Calculated properties

[r2SCAN] interstitial V in amorphous Ti37Al27C36, relaxed from the largest voids, mean over sites (remark: this method missed its lab check; a learned potential made the glass; the glass settled further at some sites; single hops understate the barrier to diffusion): migration barrier of the lowest-energy single hop, relative to its starting site = 0.95 eV, E_sol at the saddle point of the easiest hop, referenced to bulk V = 1.23 eV
[PBE0-D3(BJ)/SMD//B3LYP-D4] hydrolytic Si–O bond scission by water alone in aqueous Si(OH)3-OSn(OH)3 (a molecular model of tin silicate), 3 further explicit waters, in pure water, an alternative to the lowest path found, associative path (remark: this method missed its lab check; the metal has fewer neighbors than in many solids, so may react far more easily than its film; the metal may hold too few waters; forms with a further bridge, which can be much lower, were left out): maximum Gibbs energy rise from the reactants or any minimum to a later transition state at 25 °C = 66.6 kJ/mol
[PBEsol ΔSCF on r2SCAN+rVV10 geometries] Al2O3 (amorphous, 7.2 surface OH per nm²), C atom (bonded to 3 H and O; one of 4 alike) of intact adsorbed Ti(OMe)4, coverage 0.90 per nm² (remark: not checked against measurements; one small patch, and a learned potential made the glass; the surface is metastable, as it has a lower form): core-level C 1s binding-energy shift (relative to C bonded to 3 H and O in gaseous Ti(OMe)4) = -0.12 eV
[ωB97M-V//r2SCAN+rVV10] α-cristobalite SiO2(101) with 4.9 single silanols per nm², reaction O-SiMe3* + Sn(NMe2)4 → O-Sn(NMe2)3* + SiMe3(NMe2) (inhibitor's displacement; following O-H* + SiMe3(NMe2) → O-SiMe3* + HNMe2; the grafted Si is bonded to one O of the surface), 1.63 nm² cell (remark: not checked against measurements; includes a rearrangement after desorption): E_des of the gaseous product = -0.14 eV
[HISS] a Ge dangling bond (backed by three Ge) with N in place of the Ge near the interface of Al2O3 on Ge(001), 0.5 Å into the Ge from interface 2, the lower (001) face of Ge against Al2O3 (remark: one site in one model; the same calculation in HSE06 missed its lab check): ε(0/-1) − E_VBM, Ge = 0.88 eV
[r2SCAN] hexagonal WC (P-6m2), freestanding (10-10) thin film (t = 1.26 nm), 10 atomic layers, unlike faces with the top one C-terminated, 300 K, current along [1-210] (remark: not checked against measurements; magnetic here, unlike the bulk, perhaps spuriously; functionals differ widely on its moments; another spin state competes): Sharvin conductance per unit width = 11.1 G₀/nm, ballistic electrical conductance divided by cross-section area = 0.679 ×10¹⁵ S/m², area-normalized ballistic conductance relative to bulk = 2.57, conductivity normalised by its bulk value at the same constant τ = 2.89, relative contribution of the majority spin channel to the total ballistic conductance = 47 %
[r2SCAN+rVV10] bare Ru(0001), reaction HfCp(NMe2)3 → C11H22HfN3* + H* (by C-H scission; HfCp(NMe2)3 = (cyclopentadienyl)tris(dimethylamido)hafnium) at a full inhibitor layer of pivalic acid (bound by tBuCOOH → C5H9O2* + ½ H2; 3.8 per nm²), less one molecule per cell,, 1.57 nm² cell (remark: not checked against measurements; the inhibitors move aside, over an unknown barrier): reaction energy to the adsorbed products, relative to the separated reactants = -0.94 eV
[BEEF-vdW on rev-vdW-DF2 geometries] unmodified tantalum (110), ordered monolayer of the carboxylic acid C13H26O2 (R-COOH → RCOO* + ½ H2, R = dodecyl), 4.35 molecules per nm², 1 per cell (remark: not checked against measurements; a carboxylate has bent over, and binds through its carbon too): average reaction energy per adsorbate (uncoated surface and gas as reference, negative = favourable) = -3.66 eV
[r2SCAN] amorphous InGaZnO4 cooled from the melt at 3 K/ps, O atom (bonded to 3 In and 1 Zn; 3.77 Å from the defect) at an O vacancy holding one H (charge +1; as H on metal; the missing O was bonded to 2 Ga and 1 Zn; nearest metals Ga at 1.8 Å, Ga at 2.0 Å, Zn at 2.7 Å, Zn at 2.9 Å and Zn at 3.2 Å) (remark: such values missed their lab check; a learned potential made the glass; the sign means little, as η is near 1): ¹⁷O C_Q = 2.30 MHz, EFG asymmetry parameter η = 0.94
[scalar-relativistic LDA] neutral Ge atom interacting with a neutral Hg atom in vacuum, lowest electronic state found, relative to the separate atoms (remark: not checked against measurements): V(r = 1.4 Å) = 32.72 eV, V(r = 1.5 Å) = 20.42 eV, V(r = 1.6 Å) = 12.50 eV, V(r = 1.8 Å) = 4.100 eV, V(r = 2 Å) = 0.654 eV, V(r = 2.2 Å) = -0.653 eV
[r2SCAN+rVV10] bare (100)-oriented Si0.5Ge0.5 surface reconstructed into a p(2×2) pattern of tilted dimers, SiH2Cl2 adsorbed, 1.22 nm² cell (remark: a lower, reacted state exists; one random arrangement of the alloy): change in surface dipole moment per simulation cell upon adsorption (positive when its positive end faces outward) = 0.13 e Å, zero-point energy (ZPE) contribution to the adsorption energy = 0.01 eV, adsorption entropy ΔS_ads at 250 °C and 1 bar, harmonic approximation = -145 J/(mol K)
[scalar-relativistic ωB97M-V] neutral Ne atom interacting with a neutral Zn atom in vacuum, lowest electronic state found, head-on collision, by centre-of-mass energy (remark: not checked against measurements): distance of closest approach at 1000 eV = 0.4181 Å, distance of closest approach at 3000 eV = 0.2742 Å
[r2SCAN ΔSCF on r2SCAN+rVV10 geometries] monoclinic HfO2(-111) hydroxylated to 2.3 bridged and 2.3 terminal OH groups/nm², O atom (bonded to Ru, and to Hf of the surface; one of 2 alike) of intact adsorbed RuO4, coverage 0.76 per nm² (remark: its lab check passed, but had no case like this; less sure, as electrons probably drifted into a level that the hole pulls down): binding energy E_b of the oxygen 1s level with respect to the vacuum level of the surface without adsorbates (calibrated to one measured line) = 535.60 eV, O 1s BE shift from the substrate signal = 0.40 eV, final-state (screening) contribution to the O 1s binding energy shift from the substrate line = -0.84 eV
[ωB97M-V//ωB97X-D3(BJ)] gas-phase dissociation SnHMe⁺ (rearranged) → SnMe + H⁺ (remark: not checked against measurements): dissociation energy (T = 0 K) = 8.91 eV
[ωB97X-D3(BJ)] the product complex of the gas-phase protolysis IrF6 + HCOOH → Ir(HCOO)F5 + HF, quartet: ΔS(298 K, 1 bar) relative to separated reactants = -119.7 J/(mol K), sum of Hirshfeld charges on the atoms of the first reactant = -0.44 e, total spin population on the atoms of the first reactant = 2.00
[ωB97M-V//ωB97X-D3(BJ)] the gas-phase ion-pair formation e⁻ + Zr(CF3)(OMe)3 → Zr(CF3)(OMe)2⁺ (rearranged) + OCH3⁻ + e⁻ (remark: not checked against measurements): minimum energy thermochemically required for the reaction at 0 K = 8.53 eV